First-principles data

- CeCdTl (P63/mmc): r2SCAN PDOS(EF) of cerium 5d orbitals per eV per atom of Ce 0.67, PDOS(EF) of cerium 4f orbitals per eV per atom of Ce 0.35, PDOS(EF) of cadmium 4d orbitals per eV per atom of Cd 0.014, PDOS(EF) of thallium 6s orbitals per eV per atom of Tl 0.013, PDOS(EF) of thallium 6p orbitals per eV per atom of Tl 0.45
- monoclinic Fe2(C2O4)(HPO4)2·4H2O (P21/c): r2SCAN+U+rVV10 hole eff. mass (3° from c) 7.3 m_0, b-axis hole effective mass 11 m_0, hole effective mass at 3° from the normal to the bc plane 12 m_0